First-principles data

* free pair of neutral copper and arsenic atoms, lowest-energy state found, separate α and β spatial orbitals: scalar-relativistic r2SCAN net number of unpaired electrons at 0.6 Å 0.00, net number of unpaired electrons at 0.7 Å 0.00, net number of unpaired electrons at 0.8 Å 0.00, net number of unpaired electrons at 0.9 Å 0.00, net number of unpaired electrons at 1 Å 2, net number of unpaired electrons at 1.1 Å 2
* O vacancy in the vicinity of the a-InGa3Zn2O8/a-Al2O3 interface, interface 1, depth 5.0 Å into a-InGa3Zn2O8, CN(Ga) = 2, CN(Zn) = 2: r2SCAN meta-GGA (remark: one site in one model; one charge is only metastable; the glass itself may hold the carrier; includes a wider rearrangement of the stack; not converged with the cell's size; a lower structure may be missing; the same calculation in HSE06 missed its lab check) defect level (+2/+1) above EV of a-InGa3Zn2O8 1.95 eV
* silicon-doped SnO2 (P42/mnm) with [Si_Sn] = 5.7×10²⁰ cm⁻³ (2.08% of that sublattice), regularly spaced neutral dopants, constrained to the pristine r2SCAN cell, no SO coupling: r2SCAN meta-GGA (remark: not checked against measurements) number of mobile carriers per dopant in the bands of the host 0.00
* transition state for conversion of SiH(CH3)3 and N2H4 into SiH(CH3)2(NHNH2) and CH4 by homogeneous vapor-phase protonolysis, on the singlet potential energy surface: ωB97X-D3(BJ) r(Si–C) for the bond being broken 2.43 Å, order of the breaking silicon-carbon bond from Mayer analysis 0.49, r(H–N) for the bond being broken 1.16 Å, order of the breaking hydrogen-nitrogen bond from Mayer analysis 0.57, distance between the Si and N atoms of the bond being made 1.88 Å, Mayer bond order (MBO) of the Si–N bond being formed 0.79
* H-covered 4H-SiC(000-1) with bilayer steps, reaction SiCl2(g) + H* → SiHCl2* (insertion in a surface bond) at a surface Si atom at a step's edge, 2.62 nm² cell: transition-state theory on ωB97M-V//r2SCAN+rVV10 (remark: not checked against measurements) decadic logarithm of the rate per available site in 1/s, from the gas phase over the barrier, at 1 Torr and 1100 °C -0.1, decadic logarithm of the rate per available site in 1/s, from the gas phase over the barrier, at 1 Torr and 1350 °C 0.2, decadic logarithm of the rate per available site in 1/s, from the gas phase over the barrier, at 1 Torr and 1600 °C 0.5, log10 k_ads→TS (k in s⁻¹) at 1100 °C 8.5, log10 k_ads→TS (k in s⁻¹) at 1350 °C 9.1, log10 k_ads→TS (k in s⁻¹) at 1600 °C 9.5
* S_W substitutional impurity in unsupported Janus monolayer WSSe with 2H structure: rev-vdW-DF2 stable charge state at midgap Fermi level 0.00 e
* α-cristobalite SiO2(101) with 4.9 single silanols per nm², band of the skeletal bend at C bonded to Mo and O (mixed with the skeletal bend at Mo bonded to five C and O; the highest in wavenumber of 4 such; 2 modes per cell) at the reacting site after the step Mo(CO)6 → Mo(CO)5* + CO, 1.6 nm² cell: r2SCAN+rVV10 (remark: such values missed their lab check in r2SCAN+rVV10; the product may have lower forms) intensity-weighted centroid of the harmonic frequencies 613 1/cm, harmonic wavenumber with deuterium substituted for hydrogen 612 1/cm
* amorphous In-Ga-Zn-O (In:Ga:Zn = 2:1:2), Zn atom (neighbours O at 1.84, 1.87 and 2.16 Å; nearest metal Zn at 2.81 Å; 2.08 Å from the defect) at an O vacancy (charge +1; the missing O was bonded to 1 In and 3 Zn; nearest metals Zn at 1.5 Å, Zn at 2.1 Å, In at 2.5 Å, Zn at 3.5 Å and Ga at 3.6 Å): LAK on r2SCAN geometries (remark: a learned potential made the glass; it may ionize in a larger cell; this form is never the stable one in HSE06) local s spin magnetization inside the PAW sphere 0.014 electrons, np↑ − np↓ within the atomic PAW sphere 0.027 electrons, d spin density integrated over the atom's PAW sphere 0.019 electrons